First-principles data

- cubic Fr$_2$ScInBr$_6$ in Fm$\bar{3}$m, Zn$_{In}$, site fraction 1/4: TM (remark: doubtful: the moment doesn't fit the electron count, so bands are partly filled on this k-mesh) total spin moment per cell 0.756 μ_B, largest on-site spin moment 0.276 μ_B
- cubic CuBC$_4$N$_4$ in P$\bar{4}$3m, Ni$_{C}$, site fraction 1/16: r²SCAN total spin moment per cell 2 μ_B, largest on-site spin moment 0.778 μ_B
- NbVO5 in Pnma, Ga substituting for V, 1 in 4: BEEF-vdW (remark: doubtful: the moment doesn't fit the electron count, so bands are partly filled on this k-mesh) total spin moment per cell 1.478 μ_B, largest on-site spin moment 0.246 μ_B
- calcium titanate-type MgAl$_2$O$_4$, C$_{O}$ (next to 3 Al), 6.25% C doping: r²SCAN total spin moment per cell 2 μ_B
- Cu2Al2SSe3 in C2, Co substituting for Cu, 12.5% Co: PBEsol total spin moment per cell 2 μ_B, largest on-site spin moment 1.623 μ_B
- zeta-V2O5 in C2/m, neutral H interstitial, 42-atom cell: r²SCAN total spin moment per cell 1 μ_B, largest on-site spin moment 0.621 μ_B
- cubic In$_2$Ge$_2$O$_7$ in Fd$\bar{3}$m, Pt$_{In}$, site fraction 1/8: TASK total spin moment per cell 1 μ_B, largest on-site spin moment 0.659 μ_B
- trigonal GaAlAs$_2$ in P3m1, Pb$_{Ga}$ (site 1 of 3), site fraction 1/12: r²SCAN (remark: doubtful: the moment doesn't fit the electron count, so bands are partly filled on this k-mesh) total spin moment per cell 0.735 μ_B, largest on-site spin moment 0.064 μ_B
- SrZn2F6 in C2/m, neutral Zn vacancy, 36-atom cell: BEEF-vdW (remark: doubtful) total spin moment per cell 1.999 μ_B
- monoclinic SrWO$_4$ in C2/c, Cd$_{W}$, site fraction 1/4: vdW-DF-cx total spin moment per cell 4 μ_B, largest on-site spin moment 0.826 μ_B
- tetragonal WO$_3$ in P4/ncc, Ce$_{W}$, 25% Ce doping: LDA+U (remark: doubtful) total spin moment per cell 0.000 μ_B
- rhombohedral InGaZnO$_4$ in R3m, Fe$_{Ga}$, site fraction 1/7: r²SCAN total spin moment per cell 5 μ_B, largest on-site spin moment 3.951 μ_B
- orthorhombic MgZn$_2$SSe$_2$ in Imm2, As$_{Se}$ (next to 4 Zn), site fraction 1/10: SCAN+rVV10 total spin moment per cell 1 μ_B, largest on-site spin moment 0.237 μ_B
- SrSnSeTe in Pmm2, neutral Sn-on-Te antisite, 32-atom cell: HSE06 (remark: doubtful) total spin moment per cell 2 μ_B
- Li2MnBr5 in Cm, Ni substituting for Mn, 1 in 4: r²SCAN total spin moment per cell 3 μ_B, largest on-site spin moment 3.864 μ_B
- MgSc4ZnO8 in R3m, In substituting for Zn, 1 in 4: r2SCAN+rVV10 total spin moment per cell 1 μ_B, largest on-site spin moment 0.164 μ_B
- monoclinic SrVSi$_2$O$_7$ in P2$_1$/m, In$_{V}$, site fraction 1/4: LDA+U total spin moment per cell 2 μ_B, largest on-site spin moment 0.797 μ_B
- delafossite CuInO2 in R-3m, Ag substituting for In, 1 in 7: PBEsol+D3(BJ) total spin moment per cell 2 μ_B, largest on-site spin moment 0.461 μ_B
- orthorhombic Sn$_2$GeSiO$_8$ in Imm2, F$_{i}^{×}$, 36 atoms per supercell: PBEsol+D3(BJ) total spin moment per cell 1 μ_B, largest on-site spin moment 0.530 μ_B
- cubic AgBC$_4$N$_4$ in P$\bar{4}$3m, Co$_{Ag}$, site fraction 1/4: r²SCAN total spin moment per cell 2 μ_B, largest on-site spin moment 1.986 μ_B
- beta-Si$_3$N$_4$, Nb$_{Si}$, site fraction 1/18: LDA total spin moment per cell 1 μ_B, largest on-site spin moment 0.604 μ_B
- ilmenite-type ZnGeO$_3$ in R$\bar{3}$, Co$_{Ge}$, site fraction 1/8: optB86b-vdW+U total spin moment per cell 5.001 μ_B, largest on-site spin moment 3.251 μ_B
- hexagonal WMo$_2$Se$_2$Te$_4$ in P$\bar{6}$m2, As$_{Te}$ (site 2 of 2), site fraction 1/16: TM (remark: doubtful: the moment doesn't fit the electron count, so bands are partly filled on this k-mesh) total spin moment per cell 0.792 μ_B, largest on-site spin moment 0.124 μ_B
- trigonal Hf$_2$Zr$_2$SSe$_7$ in P3m1, Vac$_{Se}^{×}$ (site 5 of 7), 48 atoms per supercell: r2SCAN+rVV10 (remark: doubtful: the moment doesn't fit the electron count, so bands are partly filled on this k-mesh) total spin moment per cell 1.132 μ_B, largest on-site spin moment 0.133 μ_B
- triclinic CaSbO$_4$ in P$\bar{1}$, Cl$_{O}$ (site 2 of 4), site fraction 1/16: PBEsol+D3 total spin moment per cell 1 μ_B, largest on-site spin moment 0.280 μ_B
- orthorhombic BaCaMnTe$_3$ in Cmcm, Ca$_{Ba}^{×}$, 36 atoms per supercell: PBEsol (remark: not the ground state) total spin moment per cell 30 μ_B, largest on-site spin moment 4.217 μ_B
- Rb2NaAs in P63/mmc, Ge substituting for As, 1 in 8: r2SCAN+D3(BJ) total spin moment per cell 1 μ_B, largest on-site spin moment 0.452 μ_B
- In5Al3As8 in Cm, Fe substituting for Al (site 2 of 3), 1 in 6: r²SCAN total spin moment per cell 5 μ_B, largest on-site spin moment 3.659 μ_B
- orthorhombic CaZrO$_3$ in Pnma, Ta$_{Ca}$, site fraction 1/8: vdW-DF total spin moment per cell 1 μ_B, largest on-site spin moment 0.561 μ_B
- hexagonal InGaAlN$_3$ in P6$_3$mc, Vac$_{N}^{×}$ (next to 1 Ga and 3 In), 48 atoms per supercell: r2SCAN+D3(BJ) (remark: doubtful) total spin moment per cell 0.375 μ_B, largest on-site spin moment 0.020 μ_B
- trigonal Cd$_4$Zn$_2$S$_3$Te$_3$ in P3m1, In$_{Cd}$ (site 2 of 4), site fraction 1/12: MS0 (remark: doubtful: the moment doesn't fit the electron count, so bands are partly filled on this k-mesh) total spin moment per cell 0.778 μ_B, largest on-site spin moment 0.217 μ_B
- tetragonal Ti$_4$VPd$_3$ in P4/mmm, Va$_{Ti}^{×}$ (next to 8 Pd and 4 Ti), 32 atoms per supercell: r²SCAN (remark: doubtful) total spin moment per cell 0.003 μ_B, largest on-site spin moment 0.001 μ_B